First-principles data

## Co(0001) (clean surface), surface Co atom (bonded to 9 Co, and to N of the adsorbate; 0.1 Å above the adsorbate-free surface's top heavy atom) beside intact adsorbed aniline, adsorption density 1.19 nm⁻²
r2SCAN+rVV10 results
d<sub>min</sub>(Co–Co): 2.43 Å
longest Co–Co bond: 2.55 Å
Co–N(ads) bond length: 2.14 Å